Calculated properties

Within DFT-r2SCAN, Be_i in Zr6In2N in No. 225 is found to have a volume that one added Be atom takes up of 16.7 Å³ and a change of the cell's net moment with one Be atom added of -7.74 μB.

Within DFT-r2SCAN, Be_i in Ni8GeSi7 in No. 2 is found to have a volume that one added Be atom takes up of 7.7 Å³ and a change of the cell's net moment with one Be atom added of 0.00 μB.

Be_i in ZnZr6N4 in No. 63 was studied in DFT-r2SCAN (remark: with one N atom pushed out of its site), where its volume that one added Be atom takes up equals 9.8 Å³.

Be_i in In8As7P in No. 216 was studied in r²SCAN+rVV10, where its volume that one added Be atom takes up equals 18.6 Å³ and its change of the cell's net moment with one Be atom added equals 0.00 μB.

Be_i in Pt7Au in No. 225 was studied in DFT-r2SCAN, where its volume that one added Be atom takes up equals 10.9 Å³ and its change of the cell's net moment with one Be atom added equals 9.7 μB.

Within DFT-r2SCAN, interstitial Be in Fe3AlSi2 in P4/mmm is found to have a volume that one added Be atom takes up of 19.9 Å³ and a change of the cell's net moment with one Be atom added of 4.15 μB.